an isolated pair of neutral Se and Cs atoms, lowest electronic state found, relative to the separate atoms by scalar-relativistic CCSD(T) (remark: not checked against measurements) -> interaction energy at a separation of 2.2 Å 0.873 eV, interaction energy at a separation of 2.4 Å -0.924 eV, interaction energy at a separation of 2.6 Å -1.826 eV